Compound  Space group  System  Functional  Remark  Result
monoclinic ZrO2  P2_1/c, monoclinic  Ta_{Zr}-Cl_{O} pair, in its lowest form at each charge  DFT-HSE06  the supercell may bias an open shell's anisotropy; not checked against measurements  defect level E(0/-2) − Ev, hydrostatic strain with ΔV/V₀ = -1.5% 5.125 eV; defect level E(0/-2) − Ev, hydrostatic strain with ΔV/V₀ = +1.5% 5.022 eV; (0/-2) charge transition level above the VBM at -2% biaxial strain in the (001) plane 5.297 eV; (0/-2) charge transition level above the VBM at +2% biaxial strain in the (001) plane 4.894 eV; Fermi level above EV at which the stable charge state changes between 0 and -2, at -1% strain under uniaxial stress along [100] 5.129 eV; Fermi level above EV at which the stable charge state changes between 0 and -2, at +1% strain under uniaxial stress along [100] 5.002 eV
4H-SiC  P6_3mc, hexagonal  vanadium on the Si site adjacent to Al on the Si site, in its lowest form at each charge  DFT-HSE06  not checked against measurements  defect level E(0/-1) − Ev, hydrostatic strain with ΔV/V₀ = -1.5% 1.599 eV; defect level E(0/-1) − Ev, hydrostatic strain with ΔV/V₀ = +1.5% 1.503 eV; (0/-1) charge transition level above the VBM at -2% biaxial strain in the (001) plane 1.589 eV; (0/-1) charge transition level above the VBM at +2% biaxial strain in the (001) plane 1.346 eV; ε(0/-1) − E_VBM for the lowest-energy orientation under [100] uniaxial stress at -1% strain 1.499 eV; ε(0/-1) − E_VBM for the lowest-energy orientation under [100] uniaxial stress at +1% strain 1.492 eV
wurtzite GaN  -  Be_{Ga}-As_{N} pair, in its lowest form at each charge  DFT-HSE06  not checked against measurements  defect level E(+1/0) − Ev, hydrostatic strain with ΔV/V₀ = -1.5% 0.761 eV; defect level E(+1/0) − Ev, hydrostatic strain with ΔV/V₀ = +1.5% 0.774 eV; (+1/0) charge transition level above the VBM at -2% biaxial strain in the (001) plane 0.833 eV; (+1/0) charge transition level above the VBM at +2% biaxial strain in the (001) plane 0.622 eV; ε(+1/0) − E_VBM for the lowest-energy orientation under [100] uniaxial stress at -1% strain 0.846 eV; ε(+1/0) − E_VBM for the lowest-energy orientation under [100] uniaxial stress at +1% strain 0.812 eV
monoclinic HfO2  -  S_{O}-S_{O} pair, in its lowest form at each charge  DFT-HSE06  not checked against measurements  defect level E(+2/0) − Ev, hydrostatic strain with ΔV/V₀ = -1.5% 2.473 eV; defect level E(+2/0) − Ev, hydrostatic strain with ΔV/V₀ = +1.5% 2.497 eV; (+2/0) charge transition level above the VBM at -2% biaxial strain in the (001) plane 2.627 eV; (+2/0) charge transition level above the VBM at +2% biaxial strain in the (001) plane 2.398 eV; Fermi level above EV at which the stable charge state changes between +2 and 0, at -1% strain under uniaxial stress along [100] 2.490 eV; Fermi level above EV at which the stable charge state changes between +2 and 0, at +1% strain under uniaxial stress along [100] 2.464 eV
Si-I  -  Na_{i}-Pt_{Si} pair, in its lowest form at each charge  DFT-HSE06  the spin is unsure  defect level E(0/-1) − Ev, hydrostatic strain with ΔV/V₀ = -1.5% 0.885 eV; defect level E(0/-1) − Ev, hydrostatic strain with ΔV/V₀ = +1.5% 0.895 eV; ε(0/-1) − E_VBM at -2% (001) biaxial strain, lowest-energy orientation 0.829 eV; ε(0/-1) − E_VBM at +2% (001) biaxial strain, lowest-energy orientation 0.638 eV; ε(0/-1) − E_VBM for the lowest-energy orientation under [110] uniaxial stress at -1% strain 0.821 eV; ε(0/-1) − E_VBM for the lowest-energy orientation under [110] uniaxial stress at +1% strain 0.856 eV